r2SCAN+SOC predicts that aluminogermanate sodalite Li₄Al₃Ge₃O₁₂Cl has a spin-splitting energy ΔE (VB) of 0.00 meV and a conduction-band spin splitting of 0.00 meV. r2SCAN+SOC predicts that Rb5Zr4F21 in P21 has a spin-splitting energy ΔE (VB) of 0.00 meV and a conduction-band spin splitting of 0.00 meV. r2SCAN+SOC predicts that Pb(AsF6)2 in P-4m2 has a spin-splitting energy ΔE (VB) of 0.00 meV, a conduction-band spin splitting of 24 meV and a conduction-band spin-splitting constant α of 0.25 eV Å. r2SCAN+SOC gives InSnF₃ in Cmcm, #63 a spin-splitting energy ΔE (VB) of 0.00 meV, a valence-band spin-splitting coefficient α of 0.00 eV Å, a conduction-band spin splitting of 0.00 meV and a conduction-band spin-splitting constant α of 0.00 eV Å. r2SCAN+SOC predicts that LiTl2VO4 in Cmc21 has a spin-splitting energy ΔE (VB) of 3 meV and a conduction-band spin splitting of 37 meV. r2SCAN+SOC predicts that K₃Zn(NO₃)Cl₄ in Pnma, #62 has a spin-splitting energy ΔE (VB) of 0.00 meV, a valence-band spin-splitting coefficient α of 0.00 eV Å, a conduction-band spin splitting of 0.00 meV and a conduction-band spin-splitting constant α of 0.00 eV Å. r2SCAN+SOC predicts that ordered RbAuTe₀.₅Se₀.₅ in Amm2, #38 has a spin-splitting energy ΔE (VB) of 0.00 meV, a conduction-band spin splitting of 120 meV and a conduction-band spin-splitting constant α of 0.66 eV Å. r2SCAN+SOC predicts that RbBi(SO₄)₂ in R3̄, #148 has a spin-splitting energy ΔE (VB) of 0.00 meV, a valence-band spin-splitting coefficient α of 0.00 eV Å, a spin-orbit split-off energy of the conduction band of 2.08 eV, a conduction-band spin splitting of 0.00 meV and a conduction-band spin-splitting constant α of 0.00 eV Å. r2SCAN+SOC predicts that Tl₂Au₂P₂Se₆ in C2/m, #12 has a spin-splitting energy ΔE (VB) of 0.00 meV, a valence-band spin-splitting coefficient α of 0.00 eV Å, a conduction-band spin splitting of 0.00 meV and a conduction-band spin-splitting constant α of 0.00 eV Å. r2SCAN+SOC predicts that BaIn2O4 in Fd-3m has a spin-splitting energy ΔE (VB) of 0.00 meV, a valence-band spin-splitting coefficient α of 0.00 eV Å, a conduction-band spin splitting of 0.00 meV and a conduction-band spin-splitting constant α of 0.00 eV Å. r2SCAN+SOC predicts that RaAlSi₅O₂N₇ in P1, #1 has a spin-splitting energy ΔE (VB) of 0.00 meV, a conduction-band spin splitting of 2 meV and a conduction-band spin-splitting constant α of 0.13 eV Å. r2SCAN+SOC predicts that NaIn(PO₄)F in C2/c, #15 has a spin-splitting energy ΔE (VB) of 0.00 meV, a valence-band spin-splitting coefficient α of 0.00 eV Å, a conduction-band spin splitting of 0.00 meV and a conduction-band spin-splitting constant α of 0.00 eV Å. r2SCAN+SOC gives Mg2GaVO6 in R3 a spin-splitting energy ΔE (VB) of 20 meV and a conduction-band spin splitting of 0.00 meV. r2SCAN+SOC gives C₉H₂₂ClNO₆ in P1̄, #2 a spin-splitting energy ΔE (VB) of 0.00 meV, a valence-band spin-splitting coefficient α of 0.00 eV Å, a conduction-band spin splitting of 0.00 meV and a conduction-band spin-splitting constant α of 0.00 eV Å. r2SCAN+SOC predicts that (SCl₃)(AsF₆) in P2₁2₁2₁, #19 has a spin-splitting energy ΔE (VB) of 1 meV and a conduction-band spin splitting of 0.00 meV. r2SCAN+SOC gives Na₃ScF₆ (sodium hexafluoroscandate) in P2₁/c, #14 a spin-splitting energy ΔE (VB) of 0.00 meV, a valence-band spin-splitting coefficient α of 0.00 eV Å, a conduction-band spin splitting of 0.00 meV and a conduction-band spin-splitting constant α of 0.00 eV Å.